First-principles data

| Formula | Space group | Case | Theory | Electronic DOS in a window of about ±0.4 eV centered on the Fermi energy [states/eV per atom] |
|---|---|---|---|---|
| LaRuNAs | P4/nmm | neutral nitrogen vacancy, supercell size: 32 atoms | HISS | 0.292 |
| CoNi7Si2Ge2 | Pm | - | GGA-PBEsol | 0.466 |
| Zr2Ti3Si4 | P21/c | - | r2SCAN+SOC | 0.588 |
| rock salt HfB | Fm-3m | - | MS2 | 0.581 |